Computed values

1. HfGa2F6 in #136: r²SCAN convex hull distance ΔE_hull 192 meV/atom, atomisation energy per atom 4.86 eV per atom, density ρ 4.19 g/cm3, formation energy with SOC -2.930 eV per atom